Compound & Case & Functional & Remark & Result \\
\hline
bare tetragonal SrTiO3(001), TiO2-ended & ordered monolayer of C6H6O (R-OH → RO* + H*, R = phenyl, H* on a surface anion) & BEEF-vdW on rev-vdW-DF2 geometries & this kind of calculation missed its lab check & packing density with the lowest energy per molecule (out of 2.2, 3.3 and 4.95) 2.20 molecules/nm² \\
bare Ni(111) & ordered monolayer of the thiol C6HF5S (R-SH → RS* + ½ H2, R = pentafluorophenyl) & rev-vdW-DF2 & this kind of calculation missed its lab check; at one density or more, a lower structure may have been missed & packing density with the lowest energy per molecule (out of 2.75, 3.21 and 3.85) 3.21 molecules/nm² \\
bare Ag(111) & ordered monolayer of the alkyne C20H38 (R-C≡CH → RCC* + ½ H2, R = octadecyl) & rev-vdW-DF2 & this kind of calculation missed its lab check & packing density with the lowest energy per molecule (out of 3.97, 4.63 and 5.56) 5.56 molecules/nm² \\
bare Cu(110) substrate & ordered monolayer of the carboxylic acid C9H18O2 (R-COOH → RCOO* + ½ H2, R = octyl) & BEEF-vdW on rev-vdW-DF2 geometries & this kind of calculation missed its lab check & packing density with the lowest energy per molecule (out of 3.72, 4.46 and 5.58) 4.46 molecules/nm² \\
clean β-Ga2O3(010) & ordered monolayer of the alcohol C12H26O (R-OH → RO* + H*, R = dodecyl, H* on a surface anion) & optB88-vdW on rev-vdW-DF2 geometries & this kind of calculation missed its lab check; at one density or more, includes a rearrangement of the surface & packing density with the lowest energy per molecule (out of 1.46, 2.91 and 4.37) 1.46 molecules/nm² \\
bare monoclinic ZrO2(001) & ordered monolayer of the amine C18H39N (R-NH2 → RNH2*, R = octadecyl) & r2SCAN+rVV10 on rev-vdW-DF2 geometries & this kind of calculation missed its lab check; at one density or more, includes a rearrangement of the surface & packing density with the lowest energy per molecule (out of 2.48 and 3.73) 3.73 molecules/nm² \\
bare Al(111) & ordered monolayer of the carboxylic acid C12H24O3 (R-COOH → RCOO* + ½ H2, R = 11-hydroxyundecyl) & optB88-vdW on rev-vdW-DF2 geometries & this kind of calculation missed its lab check & packing density with the lowest energy per molecule (out of 3.63, 4.15 and 4.84) 4.84 molecules/nm² \\
uncovered (10-10) surface of hexagonal wurtzite-type ZnO & ordered monolayer of the phosphonic acid C11H25O3P (R-PO(OH)2 → RPO3H* + H*, R = undecyl, H* on a surface anion) & BEEF-vdW on rev-vdW-DF2 geometries & this kind of calculation missed its lab check; at one density or more, a proton has passed between the heads, so the equation gives their average form; at one density or more, protons moved, so the layer isn't quite the equation's product & packing density with the lowest energy per molecule (out of 2.39, 2.98 and 3.98) 2.39 molecules/nm² \\